Calculated properties

We ran DFT (LDA) on an atomically thin sheet of Ti₃Te₂SSe₃ and found that its DOS near EF (about ±0.4 eV) is 0.419 states/eV per atom.
When the Al_Si defect in NbSiC₂ (R3m, No. 160) (25% Al) is calculated with BLYP, the DOS near EF (about ±0.4 eV) is 0.367 states/eV per atom.
When Sn2AuAg4In5 (Cm) is calculated with PW91, the DOS near EF (about ±0.4 eV) is 0.406 states/eV per atom.
We ran DFT (LDA) on HfZrVRe3 (P63mc) and found that its DOS near EF (about ±0.4 eV) is 0.817 states/eV per atom.